DFT results

1. LiRuO3 (R-3): r²SCAN with spin-orbit coupling in second variation r2SCAN orbital moment on the atom with the largest magnetic moment -0.014 μB
2. NaTl3VCl6 (R-3m): r²SCAN with spin-orbit coupling in second variation r2SCAN orbital moment on the atom with the largest magnetic moment -0.024 μB
3. TaWFeB2 (Cmmm): r²SCAN with spin-orbit coupling in second variation r2SCAN orbital moment on the atom with the largest magnetic moment 0.120 μB
4. tetragonal Ta2Mn3Ni (P4/mmm): r²SCAN with spin-orbit coupling in second variation r2SCAN orbital moment on the atom with the largest magnetic moment -0.010 μB
5. tetragonal SrAcCrO4 (I4mm): r²SCAN with spin-orbit coupling in second variation r2SCAN orbital moment on the atom with the largest magnetic moment -0.026 μB
6. tetragonal Rb2FeF5 (P4/mmm): r²SCAN with spin-orbit coupling in second variation r2SCAN orbital moment on the atom with the largest magnetic moment 0.009 μB
7. PbMnF6 (R-3m): r²SCAN with spin-orbit coupling in second variation r2SCAN orbital moment on the atom with the largest magnetic moment -0.019 μB
8. trigonal K2AuCrF6 (P-3m1): r²SCAN with spin-orbit coupling in second variation r2SCAN orbital moment on the atom with the largest magnetic moment -0.022 μB
9. KFeF4 (P-6m2): r²SCAN with spin-orbit coupling in second variation r2SCAN orbital moment on the atom with the largest magnetic moment 0.010 μB
10. Heusler Co2MnSb (Fm-3m): r²SCAN with spin-orbit coupling in second variation r2SCAN orbital moment on the atom with the largest magnetic moment 0.015 μB
11. Ir2MnAl (I4/mmm): r²SCAN with spin-orbit coupling in second variation r2SCAN orbital moment on the atom with the largest magnetic moment 0.065 μB
12. hexagonal ScCo2 (P6_3/mmc): r²SCAN with spin-orbit coupling in second variation r2SCAN orbital moment on the atom with the largest magnetic moment 0.085 μB
13. Fe8N (I4/mmm): r²SCAN with spin-orbit coupling in second variation r2SCAN orbital moment on the atom with the largest magnetic moment 0.047 μB
14. rhombohedral FeCo2Ir2 (R-3m): r²SCAN with spin-orbit coupling in second variation r2SCAN orbital moment on the atom with the largest magnetic moment 0.087 μB
15. tetragonal Fe2NiIrAl (I4mm): r²SCAN with spin-orbit coupling in second variation r2SCAN orbital moment on the atom with the largest magnetic moment 0.040 μB
16. Sr2MnI4F2 (P-4m2): r²SCAN with spin-orbit coupling in second variation r2SCAN orbital moment on the atom with the largest magnetic moment 0.025 μB
17. tetragonal Cs2CrCl5 (P4/mmm): r²SCAN with spin-orbit coupling in second variation r2SCAN orbital moment on the atom with the largest magnetic moment -0.022 μB
18. rhombohedral double perovskite Sr2CrOsO6: r²SCAN with spin-orbit coupling in second variation r2SCAN orbital moment on the atom with the largest magnetic moment -0.023 μB
19. cubic Tl3CrF6 (Fm-3m): r²SCAN with spin-orbit coupling in second variation r2SCAN orbital moment on the atom with the largest magnetic moment -0.030 μB
20. rhombohedral AuCrS2 (R-3m): r²SCAN with spin-orbit coupling in second variation r2SCAN orbital moment on the atom with the largest magnetic moment -0.022 μB
21. layered lithium iron(III) oxide: r²SCAN with spin-orbit coupling in second variation r2SCAN orbital moment on the atom with the largest magnetic moment 0.012 μB
22. cubic K2FeAuF6 (Fm-3m): r²SCAN with spin-orbit coupling in second variation r2SCAN orbital moment on the atom with the largest magnetic moment -0.011 μB
23. hexagonal MnFeAs (P-62m): r²SCAN with spin-orbit coupling in second variation r2SCAN orbital moment on the atom with the largest magnetic moment 0.015 μB
24. TlFe(SeO4)2 (P321): r²SCAN with spin-orbit coupling in second variation r2SCAN orbital moment on the atom with the largest magnetic moment 0.012 μB